First-principles data

spin-polarised G0W0@HSE06 (with PBE+U's spin-orbit coupling added) run on KZnCrO3 [#160], start: HSE06 finished: E_g (HSE06+G0W0+SOC) = 4.18 eV, exchange splitting of the conduction band minimum from G0W0 on top of HSE06 including spin-orbit coupling = 0.03 eV, E(lowest empty d) − E_CBM (G₀W₀/HSE06 + SOC) = 0.95 eV
spin-polarised G0W0@HSE06 (with PBEsol+U's spin-orbit coupling added) run on AgCoF3 perovskite, start: HSE06 finished: E_g (HSE06+G0W0+SOC) = 3.61 eV, exchange splitting of the conduction band minimum from G0W0 on top of HSE06 including spin-orbit coupling = 0.00 eV
spin-polarised G0W0@HSE06 (with PBE+U's spin-orbit coupling added) run on CrO [#5], start: HSE06 finished: E_g (HSE06+G0W0+SOC) = 3.31 eV, exchange splitting of the conduction band minimum from G0W0 on top of HSE06 including spin-orbit coupling = 0.00 eV, E(lowest empty d) − E_CBM (G₀W₀/HSE06 + SOC) = 0.00 eV
spin-polarised G0W0@HSE06 (with PBE+U's spin-orbit coupling added) run on MnB2O4 [#82], start: HSE06 finished: E_g (HSE06+G0W0+SOC) = 7.66 eV, exchange splitting of the conduction band minimum from G0W0 on top of HSE06 including spin-orbit coupling = 0.00 eV, E(lowest empty d) − E_CBM (G₀W₀/HSE06 + SOC) = 0.57 eV
spin-polarised G0W0@HSE06 (with PBE+U's spin-orbit coupling added) run on cubic perovskite AgNiF3 [#221], start: HSE06 finished: E_g (HSE06+G0W0+SOC) = 4.93 eV, exchange splitting of the conduction band minimum from G0W0 on top of HSE06 including spin-orbit coupling = 0.00 eV
spin-polarised G0W0@HSE06 (with PBE+U's spin-orbit coupling added) run on CdCrF4 [#14], start: HSE06 finished: E_g (HSE06+G0W0+SOC) = 3.97 eV, exchange splitting of the conduction band minimum from G0W0 on top of HSE06 including spin-orbit coupling = 0.09 eV, E(lowest empty d) − E_CBM (G₀W₀/HSE06 + SOC) = 2.22 eV
spin-polarised G0W0@HSE06 (with PBEsol+U's spin-orbit coupling added) run on Na3Ni3PtO8 [#12], start: HSE06 finished: E_g (HSE06+G0W0+SOC) = 1.75 eV, exchange splitting of the conduction band minimum from G0W0 on top of HSE06 including spin-orbit coupling = 0.57 eV, E(lowest empty d) − E_CBM (G₀W₀/HSE06 + SOC) = 0.00 eV
spin-polarised G0W0@HSE06 (with PBE+U's spin-orbit coupling added) run on CdVF4 [#109], start: HSE06 finished: E_g (HSE06+G0W0+SOC) = 3.43 eV, exchange splitting of the conduction band minimum from G0W0 on top of HSE06 including spin-orbit coupling = 0.13 eV, E(lowest empty d) − E_CBM (G₀W₀/HSE06 + SOC) = 4.26 eV